formula  space group  method  heat of formation [eV atom⁻¹]
Ta4Nb2VC7  R3m  PET-MAD-S 1.6 (machine-learned potential)  -0.69
CoNiCu6  P3m1, #156  PBEsol  0.05